DFT results

HfWN2 (P4/mmm) | DFT (PBE) | calculated energy gap: 0.00 eV
ordered SnS1.5Se0.5 (P3m1) | PBE+D3(BJ) | V/N: 23.3 Å3/atom
SiSSe (P3m1), on the lattice of GeSSe | PBE0 | calculated minimum direct band gap: 2.951 eV
2H-SnS2 (P-3m1), -0.5% biaxial strain in the (0001) plane | DFT-LDA | V/N: 21.6 Å3/atom
Fe5CoPtCu (P4/mmm) | SevenNet-0 (machine-learned potential) | lowest optical-branch frequency at the BZ center (negative for an imaginary mode): 77.85 cm^-1
ordered PdGe0.5Si0.5 (P4mm) | PET-OMat-S (machine-learned potential) | lowest optical-branch frequency at the BZ center (negative for an imaginary mode): 100.3 cm^-1
PbO, sheet, +1% biaxial strain in its plane | HSE06@PBE | ionization potential: 5.73 eV
Mg4SSeTe2 (P-42m) | DFT (PBEsol) | length of lattice vector a: 6.130 Å | c-axis length: 6.071 Å | mass density: 3.374 g cm⁻³ | mean distance to the closest neighbouring atom: 2.573 Å | shortest Mg–neighbor distance in the first coordination shell: 2.496 Å | maximum first-shell bond length around magnesium: 2.752 Å
Y2Rh2CoSn5 (Cmc21) | DFT (PBE) | V/N: 20.9 Å3/atom
W3MnCo4P4 (Pm) | MACE-MPA-0 (machine-learned potential) | E_f: -0.51 eV/atom
Sn3S2Se (I4/mmm) | DFT (PBEsol) | mass density: 5.641 g cm⁻³ | mean distance to the closest neighbouring atom: 2.860 Å | length of lattice vector a: 4.108 Å | c-axis length: 17.41 Å | avg. NN distance at the Sn site (6 neighbors): 2.904 Å
In3AlP3As (P3m1), +1.5% uniaxial strain along [0001], other dimensions held | PBEsol+D3 | calculated minimum direct band gap: 0.368 eV
ordered Hg0.5Zn0.5Se (R3m) | HSEsol | calculated minimum direct band gap: 0.762 eV
KCrO2 (C2/m), -2% biaxial strain in the (100) plane | PET-OMat-S (machine-learned potential) | strain-induced change in total energy: 7.030 meV per atom | ⟨σ∥⟩ (tension positive): -4.579 GPa
TaHfSe4 (P-6m2) | r2SCAN+D3(BJ) | density of states N(E) averaged over approximately EF ± 0.2 eV: 0.431 states/eV per atom
Nb6PtAu (Pm-3), -0.8% biaxial strain in the (001) plane | DFT (PBE) | V/N: 17.4 Å3/atom